Calculated properties

Crystal  Space group  Case  Functional  Remark  Highest optical phonon frequency at Γ [1/cm]
Ge3Al5  Cmmm  -  PET-OMAD-S (machine-learned potential)  without LO-TO splitting  270
In3P2N  I-4m2  -  r²SCAN  without LO-TO splitting  426
Mg-Hf-Zr-In compound Mg₆Hf₂ZrIn₃  C2/m  pressurized to 4 GPa  MACE-MPA-0 (machine-learned potential)  without LO-TO splitting  265
F₄La₂S₂Sr  I4/mmm  +0.5% (001) biaxial strain  r²SCAN  without LO-TO splitting  378
Ba₂S₂Se  C2/m  -  r²SCAN  without LO-TO splitting  244
S₂SeSr₃  P3̄m1  -  r²SCAN  without LO-TO splitting  259
BaGaBi  P3m1  -  GGA-PBEsol  without LO-TO splitting  151
Hg₄Se₃Te  R3̄m  -  r²SCAN  without LO-TO splitting  133
MoSe₃TeZr  P3m1  +3% [11̄00]/[0001] shear strain  r2SCAN+rVV10  without LO-TO splitting  298
Pt-Ni compound PtNi₅  P4/mmm  -  MACE-MPA-0 (machine-learned potential)  without LO-TO splitting  254
Sc6YBiO12  R-3  -  MACE-MPA-0 (machine-learned potential)  without LO-TO splitting  582
cesium zinc iodide CsZnI₃  Cmc2₁  pressurized to 3 GPa  r²SCAN  without LO-TO splitting  209
Ca-Hg-Ga compound Ca₃Hg₂Ga  P4/mmm  -  LDA  without LO-TO splitting  188
CsIrSe2  P-3m1  on the lattice of CsIrS2  SevenNet-l3i5 (machine-learned potential)  without LO-TO splitting  217
Ag₂Br₆GeSn  R3  uniaxial [0001] strain of -1.5%  HSE  without LO-TO splitting  211
hafnium nitride Hf₄N  Pm3̄m  uniaxial [001] strain of -0.75%  r²SCAN  without LO-TO splitting  496
Mg-Sc-Ir-Ni compound MgScIrNi  F4̄3m  -  PET-OMat-S (machine-learned potential)  without LO-TO splitting  304
Mo3S4SeTe  Cm  at 6 GPa  r2SCAN+D3(BJ)  without LO-TO splitting  455
Hf₂S (dihafnium sulfide)  P6₃/mmc  uniaxial [112̄0] strain of +1.2%  GGA-PBEsol  without LO-TO splitting  325
C49-titanium disilicide  -  -  GGA-PBEsol  without LO-TO splitting  466
As₆Ga₇N  I4̄m2  -  r²SCAN  without LO-TO splitting  421
GeMo₂Si₃  P4/nmm  -  GGA-PBEsol  without LO-TO splitting  424
Hg2AsI2  P-1  -  r2SCAN+D3(BJ)  without LO-TO splitting  246
yttrium indium selenide YInSe₃  P2₁/m  -  r²SCAN  without LO-TO splitting  257